Computed values

r²SCAN+rVV10 run on Ag2SiTe3 (Cc) finished: volume = 30 Å³/atom
DFT-r2SCAN run on BaGe6N8 (Imm2) finished: volume = 14 Å³/atom
r²SCAN+U run on Sr3FeTiO7 (I4mm) finished: volume = 13 Å³/atom
DFT-r2SCAN run on ZrSn2O6 (P-31m) finished: volume = 12 Å³/atom